PET-OMat-S (machine-learned potential) run on tetragonal Al3CuFe2 (P4/mmm) finished: elastic modulus C44 = 113.6 GPa, νH = 0.262, speed of sound (longitudinal, polycrystalline) = 6.682 km s⁻¹, shear sound speed (polycrystalline) = 3.795 km s⁻¹, Debye temperature (elastic) = 545.1 K
SevenNet-l3i5 (machine-learned potential) run on Mg4Ag3Ga (P4/mmm) finished: elastic modulus C44 = 20.87 GPa, νH = 0.403
PET-MAD-S 1.6 (machine-learned potential) run on rhombohedral Au3In2Sb5 (R3m) finished: elastic modulus C44 = 5.49 GPa, νH = 0.443, speed of sound (longitudinal, polycrystalline) = 2.900 km s⁻¹, shear sound speed (polycrystalline) = 0.931 km s⁻¹, Debye temperature (elastic) = 100.3 K
SevenNet-0 (machine-learned potential) run on tetragonal AuBa2IrN (P4/mmm) finished: elastic modulus C44 = 8.65 GPa, νH = 0.326, speed of sound (longitudinal, polycrystalline) = 2.921 km s⁻¹, shear sound speed (polycrystalline) = 1.484 km s⁻¹, Debye temperature (elastic) = 163.8 K
SevenNet-l3i5 (machine-learned potential) run on rhombohedral InLaNi2 (R-3m) finished: elastic modulus C44 = 24.14 GPa, νH = 0.349, speed of sound (longitudinal, polycrystalline) = 3.935 km s⁻¹, shear sound speed (polycrystalline) = 1.893 km s⁻¹, Debye temperature (elastic) = 233.2 K
WC run on cubic LiPtScSi (F-43m) finished: elastic modulus C44 = 95.50 GPa, νH = 0.281, speed of sound (longitudinal, polycrystalline) = 5.319 km s⁻¹, shear sound speed (polycrystalline) = 2.934 km s⁻¹, Debye temperature (elastic) = 398.1 K
PET-OMAD-S (machine-learned potential) run on tetragonal KLiSe2Zn (I-4m2) finished: elastic modulus C44 = 8.90 GPa, νH = 0.266, speed of sound (longitudinal, polycrystalline) = 3.486 km s⁻¹, shear sound speed (polycrystalline) = 1.969 km s⁻¹, Debye temperature (elastic) = 230.9 K
DFT-HSE06 run on tetragonal FeY3Zn2 (P4/mmm) (remark: doubtful: the cell isn't fully relaxed) finished: elastic modulus C44 = 42.27 GPa, largest local magnetic moment (spin contribution) = 2.870 μ_B
DFT-HSE06 run on cubic MgPdPtSi (F-43m) finished: elastic modulus C44 = 35.06 GPa, νH = 0.418, speed of sound (longitudinal, polycrystalline) = 4.415 km s⁻¹, shear sound speed (polycrystalline) = 1.657 km s⁻¹, Debye temperature (elastic) = 230.0 K
PET-OMAD-S+D3(BJ) (machine-learned potential) run on hexagonal BeKSb (P63/mmc) finished: elastic modulus C44 = 21.51 GPa, νH = 0.222, speed of sound (longitudinal, polycrystalline) = 4.720 km s⁻¹, shear sound speed (polycrystalline) = 2.822 km s⁻¹, Debye temperature (elastic) = 316.7 K
SevenNet-0 (machine-learned potential) run on hexagonal NScSnTi (P-6m2) finished: elastic modulus C44 = 40.53 GPa, νH = 0.362, speed of sound (longitudinal, polycrystalline) = 5.838 km s⁻¹, shear sound speed (polycrystalline) = 2.718 km s⁻¹, Debye temperature (elastic) = 361.9 K
PET-OMAD-S (machine-learned potential) run on trigonal AlGaN2 (P3m1) finished: elastic modulus C44 = 90.11 GPa, νH = 0.265, Vickers hardness HV from an empirical formula = 15.95 GPa, speed of sound (longitudinal, polycrystalline) = 8.352 km s⁻¹, shear sound speed (polycrystalline) = 4.722 km s⁻¹, Debye temperature (elastic) = 704.6 K